Computed values

crystal  space group  system  theory  remark  electron affinity χ [eV]  experimental value
(11-20) GeSi2C2Sn surface  P3m1  7.1 Å film  PBE  -  4.20  -
ScSbTe3  P2/m  nanosheet, 3 layers  PBE+D3(BJ)  -  4.85  -
MoS2 (moly disulfide)  -  nanosheet  HSE03  -  4.06  -
(11-20) AlInCu2O4 surface  P-3m1  6.2 Å film  PBE+U+D3(BJ)  -  4.31  -
(11-20) Sn3CGe2 surface  P3m1  4.1 Å film  PBE+rVV10L  -  4.08  -
(10-10) ZrCe2O6 surface  P-3m1  13.0 Å film  PBEsol  -  3.60  -
(11-20) AlInPAs surface  R3m  4.1 Å film  r2SCAN+rVV10  -  3.62  -
(11-20) ordered SnSe0.5Te0.5 surface  R-3m  8.6 Å film  HSE06  -  3.80  -
AuInAsCl  Pmn21  (100) surface, 8.1 Å film  LDA  -  5.23  -
(11-20) wurtzite gallium monoarsenide surface  P63mc  8.1 Å film  RPBE  -  3.45  GaAs (F-43m): electron affinity 4.07 eV (p-type)
(11-20) ordered Ge0.25Si0.75 surface  P3m1  3.9 Å film, hydrogen-capped  PBEsol  -  2.72  -
Na3I2Br  P-6m2  (11-20) surface, 4.3 Å film  HSE06  -  2.19  -
(1 1 0) PdCdO2 surface  Pmna  5.3 Å film  PBEsol  -  4.45  -
TaInS2Se2  Pm  nanosheet, 1 layer  PBE+D3(BJ)  doubtful  5.30  -
SiO2 (silicon(IV) oxide)  -  (110) surface slab, about 12 Å thick  PBEsol  -  4.11  -
CaHF  F-43m  (110) surface, 7.7 Å film  HSE06@PBE  -  0.79  -